Computed values

(2,4-dimethylpentadienyl)(ethylcyclopentadienyl)ruthenium adsorbed on bare W(110), coverage 0.88 per nm², intact | rev-vdW-DF2 (remark: partly dissociated, with a bond stretched by over 18%) | closest bonding distance of adsorbate Ru to surface W: 2.48 Å